DFT results

Calculations on face-centered cubic Ni (spin-paired calculation) with WC (remark: doubtful: it includes the strain energy of another functional's geometry) yield an energy relative to the ferromagnetic start of 59.47 meV per Ni atom.
Calculations on Ni4Pt3 (#12) (collinear AFM, moments changing sign from one (010) plane to the next) with r²SCAN (remark: doubtful: it includes the strain energy of another functional's geometry) yield an energy relative to the ferromagnetic start of 91.13 meV per Ni atom.
Calculations on CNi8O (#123) (spin-paired calculation) with rVV10 (remark: doubtful: it includes the strain energy of another functional's geometry) yield an energy relative to the ferromagnetic start of 8.41 meV per Ni atom.
With r²SCAN, we obtain for Ni3SO6 (R3) (no spin) (remark: doubtful: it includes the strain energy of another functional's geometry) an energy relative to the ferromagnetic start of 920.4 meV per Ni atom.
With GGA-PBE, we obtain for Ni2O4Si (#227) (spin-paired calculation) (remark: doubtful) an energy relative to the ferromagnetic start of 807.7 meV per Ni atom.
With DFT-LDA, we obtain for NiO2Sr (#63) (spin-paired calculation) (remark: doubtful: it includes the strain energy of another functional's geometry) an energy relative to the ferromagnetic start of 5.62 meV per Ni atom.
Calculations on Ni3Pd (#59) (spin-paired calculation) with DFT-LDA (remark: doubtful: it includes the strain energy of another functional's geometry) yield an energy relative to the ferromagnetic start of 47.25 meV per Ni atom.
With GGA-PBEsol, we obtain for PtNi5 (Cmmm) (spins alternating (100) planes) (remark: doubtful: it includes the strain energy of another functional's geometry) an energy relative to the ferromagnetic start of 33.95 meV per Ni atom.
Calculations on NaNiO2 (Cmcm) (no spin) with PBE+U (remark: doubtful: it includes the strain energy of another functional's geometry) yield an energy relative to the ferromagnetic start of 1015 meV per Ni atom.
Calculations on trirutile NiO6Ta2 (spin-paired calculation) with r2SCAN0 (remark: doubtful: it includes the strain energy of another functional's geometry) yield an energy relative to the ferromagnetic start of 2887 meV per Ni atom.
With rVV10, we obtain for BaNi2PAs (P4mm) (spins alternating (001) planes) (remark: doubtful: it includes the strain energy of another functional's geometry) an energy relative to the ferromagnetic start of 1.81 meV per Ni atom.
With DFT-LDA, we obtain for Pd3Ni4 (R3m) (spins alternating (11-20) planes) (remark: doubtful: it includes the strain energy of another functional's geometry) an energy relative to the ferromagnetic start of 59.37 meV per Ni atom.